DFT results

At the DFT (r2SCAN) level, H interstitial in amorphous In-Ga-Zn-O (In:Ga:Zn = 4:2:3) (defect charge -1, H bridging Ga and In at 1.81 and 1.84 Å respectively, H to nearest O 2.31 Å) (remark: a learned potential made the glass; this method's wavenumbers just missed their lab check) shows a largest harmonic wavenumber of the hydrogen vibrations of 1568 1/cm and a H Bader charge of -0.46 e.

According to DFT (r2SCAN), hydrogen interstitial defect in a-In-Ga-O, In/Ga = 1/5 (q = -1, H–Ga = 1.53 Å, nearest O at 2.34 Å from H) (remark: a learned potential made the glass; this method's wavenumbers just missed their lab check) has a largest harmonic wavenumber of the hydrogen vibrations of 2066 1/cm and a H Bader charge of -0.36 e.

At the DFT (r2SCAN) level, hydrogen interstitial defect in a-Ga-Zn-O, Ga/Zn = 1/2 (defect charge -1, H bridging Zn and Ga at 1.69 and 1.79 Å respectively, H to nearest O 2.46 Å) (remark: a learned potential made the glass; this method's wavenumbers just missed their lab check) shows a largest harmonic wavenumber of the hydrogen vibrations of 1489 1/cm and a H Bader charge of -0.47 e.

At the DFT (r2SCAN) level, interstitial H in a-InGaZnO4 at a reduced density of 4.75 g/cm³ (defect charge -1, H bridging Zn and In at 1.68 and 1.90 Å respectively, H to nearest O 2.69 Å) (remark: a learned potential made the glass; this method's wavenumbers just missed their lab check) shows a largest harmonic wavenumber of the hydrogen vibrations of 1501 1/cm and a H Bader charge of -0.44 e.

According to DFT (r2SCAN), H interstitial in amorphous In-Ga-Zn-O (In:Ga:Zn = 1:1:4) (defect charge -1, H bridging Ga and In at 1.53 and 2.32 Å respectively, H to nearest O 2.09 Å) (remark: a learned potential made the glass; this method's wavenumbers just missed their lab check) has a largest harmonic wavenumber of the hydrogen vibrations of 2114 1/cm and a H Bader charge of -0.41 e.

At the DFT (r2SCAN) level, an O vacancy holding one H in amorphous In-Al-Zn oxide (In:Al:Zn = 3:1:2) (charge -1, with H bonded to In at 1.80 Å, Zn at 1.81 Å, and 2.32 Å from the nearest O) (remark: a learned potential made the glass; this method's wavenumbers just missed their lab check) shows a largest harmonic wavenumber of the hydrogen vibrations of 1677 1/cm and a H Bader charge of -0.46 e.

At the DFT (r2SCAN) level, H interstitial in amorphous In-Ga-Zn-O (In:Ga:Zn = 5:1:3) (charge state -1, H bonded to two In atoms (2.02 and 2.03 Å), closest O 2.48 Å away from H) (remark: a learned potential made the glass; this method's wavenumbers just missed their lab check) shows a largest harmonic wavenumber of the hydrogen vibrations of 1046 1/cm and a H Bader charge of -0.48 e.

According to DFT (r2SCAN), an O vacancy capturing one H in amorphous Ga-Zn-O (Ga:Zn = 2:1) (defect charge -1, H bridging Ga and Zn at 1.63 and 1.65 Å respectively, H to nearest O 2.55 Å) (remark: a learned potential made the glass; this method's wavenumbers just missed their lab check) has a largest harmonic wavenumber of the hydrogen vibrations of 1917 1/cm and a H Bader charge of -0.45 e.

According to DFT (r2SCAN), H_O (one H on an O site) in amorphous In-Ga-Zn oxide with In:Ga:Zn = 2:1:3 (defect charge +1, H bridging Ga and Zn at 1.68 and 2.01 Å respectively, H to nearest O 2.77 Å) (remark: a learned potential made the glass; this method's wavenumbers just missed their lab check) has a largest harmonic wavenumber of the hydrogen vibrations of 1398 1/cm and a H Bader charge of -0.48 e.

At the DFT (r2SCAN) level, H_O (one H on an O site) in amorphous In-Sn-Zn oxide with In:Sn:Zn = 3:1:2 (defect charge +1, H bridging Sn and In at 1.85 and 1.94 Å respectively, H to nearest O 2.46 Å) (remark: a learned potential made the glass; this method's wavenumbers just missed their lab check) shows a largest harmonic wavenumber of the hydrogen vibrations of 1652 1/cm and a H Bader charge of -0.48 e.

According to DFT (r2SCAN), H_i in amorphous Ga2O3 (q = -1, H–Ga = 1.57 Å, nearest O at 2.27 Å from H) (remark: a learned potential made the glass; this method's wavenumbers just missed their lab check) has a largest harmonic wavenumber of the hydrogen vibrations of 1886 1/cm and a H Bader charge of -0.43 e.

At the DFT (r2SCAN) level, H interstitial in amorphous In-Ga-Zn-O (In:Ga:Zn = 1:1:2) (defect charge -1, H bridging Zn and Ga at 1.71 and 1.74 Å respectively, H to nearest O 2.51 Å) (remark: a learned potential made the glass; this method's wavenumbers just missed their lab check) shows a largest harmonic wavenumber of the hydrogen vibrations of 1378 1/cm and a H Bader charge of -0.45 e.